First-principles data

At the r²SCAN+rVV10 level, the band of the O-H stretch of weakly hydrogen-bonded OH bonded to Si (the higher in wavenumber of 2 such; one mode per cell) at the reacting site after the step Hf-O-H* + HfCl4 → Hf-O-HfCl3* + HCl (earlier: HfCl4 binds at O-H and loses Cl as HCl, then H2O replaces the grafted group's Cl with OH, releasing HCl (three times)) on α-cristobalite SiO2(101) with 4.9 single silanols per nm² (1.6 nm² cell) (remark: such values missed their lab check in r2SCAN+rVV10; the product may have lower forms; rough for a hydrogen-bonded group) shows a band position with Morse anharmonic correction of 3497 1/cm.

At the PBE0-D3(BJ)//ωB97X-D3(BJ) level, the gas-phase ion-pair formation e⁻ + BHMeCl → BMeCl⁺ + H⁻ + e⁻ (remark: not checked against measurements) shows a thermodynamic threshold (T = 0 K) of 10.42 eV.

According to ωB97M(2)//PBE0-D3(BJ), the gas-phase reaction GeMe3(NMe2) → GeHMe3 + MeN=CH2 (remark: not checked against measurements) has a single-step barrier height in enthalpy at 298 K of 341.5 kJ mol⁻¹.

According to rev-vdW-DF2, SiBrI* on ScSi(010) (Sc/Si termination, cell with c < a < b) (remark: some starts fell apart, so it may be short-lived) has a nearest-neighbour distance from adsorbate Si to surface Si of 2.60 Å, a shortest interfacial Si–Sc bond, adsorbate Si to surface Sc of 2.73 Å, a shortest interfacial I–Sc bond, adsorbate I to surface Sc of 3.02 Å, a Br-Si bond length of the adsorbed species of 2.38 Å and a Si-I bond length of the adsorbed species of 2.83 Å.

At the r²SCAN with semicore states level, a Zn atom (bonded to 4 O at 1.95 to 2.02 Å) in amorphous In-Zn mixed oxide with a molar In-to-Zn ratio of 1:1 (defect-free, melt-quenched sample 2) (remark: such values missed their lab check; a learned potential made the glass; the sign means little, as η is near 1) shows a ⁶⁷Zn quadrupole coupling constant (C_Q) of -15.1 MHz.

At the rev-vdW-DF2 level, the reaction Ru(Me-amd)2(CO)* → Ru(Me-amd)2* + CO* on Al-terminated RuAl(100) (Me-amd: N,N'-dimethylacetamidinate) shows a Ru-C separation at the saddle point for the dissociating bond of 3.31 Å, an absolute value of the transition-state imaginary frequency, frozen slab of 67 1/cm, a net charge on the adsorbate at the saddle point (Bader partitioning) of -3.30 e and a ZPE correction to the forward barrier of -0.10 eV.

At the LAK on r²SCAN geometries level, an O atom (bonded to 3 Ga; 2.61 Å from the defect) at interstitial H (charge +1; as a hydroxyl; nearest metals Ga at 2.3 Å, Ga at 2.6 Å, Ga at 2.7 Å, Ga at 2.8 Å and Ga at 2.9 Å) in amorphous form of Ga$_2$O$_3$ (remark: such values missed their lab check; a learned potential made the glass; includes a lasting rearrangement of the glass) shows a C_Q(¹⁷O) of 5.47 MHz.

At the transition-state theory on rev-vdW-DF2//r²SCAN+rVV10 level, the reaction BuCHCH2 → C6H11* + H* (by C-H scission; BuCHCH2 = 1-hexene) on bare Cu(111) (0.88 nm² cell, gas at 10 Pa) (remark: this method missed its lab check on sticking probabilities) shows an Arrhenius E$_a$ of the reaction from the adsorbed state at 250 °C of 0.82 eV, a log10 of the rate constant from the adsorbed state in s⁻¹ at 250 °C of 4.8, a log10 of the reverse rate constant in s⁻¹ at 250 °C of 7.8 and a log10 of the reactive sticking coefficient at 250 °C of -6.9.

According to DFT-r2SCAN, a Zn atom (bonded to 5 O at 1.92 to 2.25 Å) in amorphous In-Ga-Zn oxide (In:Ga:Zn = 1:4:1) (defect-free, quenched sample 2) (remark: such values missed their lab check; a learned potential made the glass; the sign means little, as η is near 1) has a ⁶⁷Zn quadrupole coupling constant (C_Q) of 11.8 MHz and a η$_Q$ of 0.90.

According to PBE0-D3(BJ)/SMD//B3LYP-D4, Si–N bond cleavage by H2O in the hydrogen-rich nitride or polysilazane cluster model SiH(NH$_2$)$_2$-NHSiH$_3$ in aqueous solution (associative pathway in pure water, 3 extra explicit H2O) (remark: this method missed its lab check) has a G$_{rel}$ of the 4th TS (Si–N bond-breaking step, 25 °C, separated reactants as reference) of 10.1 kJ mol⁻¹ and a ΔG of the product complex vs. separated reactants (25 °C) of -46.4 kJ mol⁻¹.

At the r²SCAN-D4//ωB97X-D3(BJ) level, the gas-phase dissociative ionization e⁻ + Ni(CO)2(NMe3) → Ni(CO)(NMe3) + CO⁺ + 2 e⁻ (remark: not checked against measurements) shows a thermodynamic threshold (T = 0 K) of 15.46 eV.

At the DFT-r2SCAN level, an O atom (bonded to 1 In and 2 Ga; 3.63 Å from the defect) at interstitial H (charge -1; as H on metal; nearest metals Zn at 1.6 Å, Zn at 1.8 Å, Ga at 2.8 Å, Ga at 3.0 Å and In at 3.1 Å) in a-InGaZnO$_4$ model prepared by cooling at 3 K/ps (remark: such values missed their lab check; a learned potential made the glass; usually not the lowest form at this charge) shows a C_Q(¹⁷O) of 5.44 MHz and a η$_Q$ of 0.42.

At the transition-state theory on optB88-vdW//r²SCAN+rVV10 (no better than guessing on published processes) level, the initial uptake of MoCl5 after the inhibitor 3-hexyne (100 Pa; a layer with a one-molecule gap in each cell wherever it stays) on bare Mo(110) vs. the (0001) face of β-Si$_3$N$_4$ with 6.0 OH and 6.0 NH per nm² (gas-phase precursor at a pressure of 10 Pa) (remark: r2SCAN+rVV10 missed its lab check on sticking probabilities; first steps on ideal surfaces, not a film's selectivity; the limits are for a further step that takes 1 s or no time; the slab has a lower form; this approach missed its lab check on selectivity; uptake on Mo(110) may be too high; uptake on hydroxylated Si3N4 may be too high) shows a lower limit of lg of the ratio of uptake rates, Mo(110) over hydroxylated Si$_3$N$_4$, at 250 °C of 0.0 and an upper-bound log₁₀ uptake-rate ratio, Mo(110)/hydroxylated Si$_3$N$_4$, at 250 °C of 4.1.

According to HSE06-D3(BJ)//r²SCAN+rVV10, the reaction GaCH3(g) + H* → GaH(CH3)* (insertion in a surface bond) at a surface P atom on H-covered, 2×2-reconstructed InP(001) surface (one H adsorbed on each dimer, 1.39 nm² slab cell) (remark: not checked against measurements) has an adsorption energy of the reactant before it reacts (negative values mean binding) of -0.87 eV and a reaction energy ΔE, separated reactants → product of -1.74 eV.

At the RPBE level, B on Si's site in VSi2 (P6222) (remark: not checked against measurements) shows a defect formation energy relative to the lowest-energy B site at the V-rich limit where a native defect becomes spontaneous of 0.00 eV, a defect formation energy relative to the lowest-energy B site at the Si-rich limit where a native defect becomes spontaneous of 0.82 eV and a defect formation energy relative to the lowest-energy B site, with chemical potentials halfway between their extremes of 0.01 eV.

According to optB88-vdW//rev-vdW-DF2, C2 adsorbed on Ru(10-15) precovered with 14.8 O per nm² (1.35 nm² cell) (remark: the same calculation in rev-vdW-DF2 missed its lab check on clean surfaces; the layer rearranges into a higher form than its reference, and a lower one may exist; the search may have missed a lower arrangement of the layer) has a formation energy referenced to gas-phase CH$_4$ and H$_2$ of 4.71 eV and a change in adsorbate binding energy from the clean surface (positive = weakened, negative = strengthened) of 2.66 eV.